DFT results

compound & space group & case & method & crystallographic density D$_x$ [g/cm^3] & mean nearest-neighbour distance [Å] & a [Å] & b [Å] & cell parameter along the c axis [Å] & interaxial angle β in the conventional cell [degrees] \\
\hline
AgCuY$_2$Se$_4$ & C2/m, no. 12 & C2/m order with 100% unlike pairs & HSE06 & 5.552 & 2.612 & 13.41 & 8.292 & 9.858 & 133.4 \\